Simulation summary

TiNb2CN2 [P-3m1] by isotropic Eliashberg theory in r²SCAN -> superconducting temperature by isotropic Eliashberg theory 26.1 K
YScB4C4 [P4/m, No. 83] by isotropic Eliashberg theory in r²SCAN -> superconducting temperature by isotropic Eliashberg theory 2.5 K
LiTi2Mo [Fm-3m, No. 225] by isotropic Eliashberg theory in PBEsol -> superconducting temperature by isotropic Eliashberg theory 0.5 K
CaZr3P4 [R-3m, No. 166] by isotropic Eliashberg theory in PBEsol -> superconducting temperature by isotropic Eliashberg theory 0.4 K
ScMg2 [I4/mmm] by isotropic Eliashberg theory in PBEsol -> superconducting temperature by isotropic Eliashberg theory 0.0 K
La2YGa2 [P4/mbm, No. 127] by isotropic Eliashberg theory in PBEsol -> superconducting temperature by isotropic Eliashberg theory 2.8 K
CaRh6Si4 [P-6m2, No. 187] by isotropic Eliashberg theory in PBEsol -> superconducting temperature by isotropic Eliashberg theory 0.0 K
La3Lu [Pm-3m] by isotropic Eliashberg theory in PBEsol -> superconducting temperature by isotropic Eliashberg theory 4.8 K